According to r2SCAN, Sc10C5Sb4HF (space group P-3m1) has a bulk modulus of 107 GPa.